Computed values

Compound & Symmetry & Theory & Remark & Formation enthalpy [eV/atom] \\
\hline
Li$_{2}$YScSe$_{4}$ & P2/m, monoclinic & SevenNet-0 (machine-learned potential) & - & -1.65 \\
BaLaS$_{2}$F & P4/nmm, tetragonal & HSE06 & - & -2.83 \\
InZnI$_{3}$ & C2/m, monoclinic & rev-vdW-DF2 & - & -0.78 \\
LuHgPb & P6$_{3}$/mmc, hexagonal & MACE-MPA-0 (machine-learned potential) & - & -0.18 \\
W2Sn3S3Se7 & P3m1 & MS-B86bl & doubtful: it includes the strain energy of another functional's geometry & -0.16 \\
Fe$_{2}$Co$_{2}$Ga & R$\bar{3}$m, rhombohedral & r2SCAN & - & -0.19 \\
MgCdSn$_{4}$O$_{6}$ & Pm, monoclinic & PBEsol+D3(BJ) & doubtful: it includes the strain energy of another functional's geometry & -1.40 \\
SnSeS & P2/m, monoclinic & r2SCAN & - & -0.22 \\